Within r²SCAN, HfNiSi2(100) surface (Pmn21) (7.7 Å thick film) is found to have a DOS within ~0.2 eV of EF of 0.348 states/eV per atom.
Within GGA-PBE, HgSnNP (P3m1) is found to have a lattice constant a of 3.929 Å and a c-axis lattice parameter of 6.533 Å.
A neutral H interstitial in Cs2NaAlCl6 (Fm-3m) (30-atom cell) was studied in GGA-PBEsol, where its calculated largest gap near EF equals 1.842 eV and its calculated energy gap between occupied and unoccupied states equals 0.682 eV.
Within GGA-PBEsol, Cu4Br3Cl (P-43m) is found to have a formation enthalpy of -0.35 eV per atom.
Within PBE+rVV10L, Sc2ZnO4 (R3m) is found to have a calculated largest gap near EF of 2.761 eV and a calculated energy gap between occupied and unoccupied states of 2.761 eV.
Within HSE, the (10-10) surface of wurtzite InSb (P63mc) (15.9 Å film) is found to have an ionisation energy of 4.86 eV. In experiments on InSb (F-43m), the ionisation energy is 4.8 eV (photoemission threshold).
The (11-20) surface of Hf2PtNiSn2 (R3m) (4.4 Å film) was studied in GGA-PBEsol, where its ionisation energy equals 4.24 eV.
rutile hafnium(IV) oxide(100) surface (12.1 Å thick film) was studied in GGA-PBE, where its surface energy equals 1.25 J m-2.
orthorhombic magnesium silicon nitride(100) surface (Pna21) (7.9 Å thick film) was studied in PBE0@PBE, where its ionisation energy equals 6.11 eV.
Within LDA, the (11-20) surface of AlBAs2 (R3m) (16.7 Å film) (remark: doubtful: it includes the strain energy of another functional's geometry) is found to have a surface energy of 0.67 J m-2.
BaSrPb6 (Fm-3m) was studied in GGA-PBE, where its K0 equals 35 GPa.
Within LDA, a neutral tellurium vacancy defect (v_Te) (site 3 of 3) in WMoSTe3 (P3m1) (24-atom cell, chemical potentials of the pure elements) (remark: doubtful: it includes the strain energy of another functional's geometry) is found to have a defect formation energy of 3.29 eV.
A phosphorus atom occupying a nitrogen lattice site (P_N) in zirconium(III) nitride (P63/mmc) (dopant: P, 5.56%) was studied in r²SCAN, where its lattice constant a equals 3.217 Å, its c-axis lattice parameter equals 5.541 Å, its mean dopant–neighbour distance over the 6 closest atoms equals 2.442 Å and its relative change in volume per atom equals 2.889 %.
monoclinic dilithium sulfate was studied in PBE0@PBE, where its calculated Eg equals 8.92 eV.
A bismuth atom occupying a tin lattice site (Bi_Sn) (10-fold site) in PtAuSn4 (R-3m) (site fraction 1/16) was studied in PET-MAD-S 1.6 (machine-learned potential), where its ΔE_sub equals 0.37 eV.
Ni6CuAu5 (Pmm2) was studied in GGA-PBE, where its DOS within ~0.4 eV of EF equals 0.988 states/eV per atom and its maximum spin magnetic moment on a single atom equals 0.422 μ_B.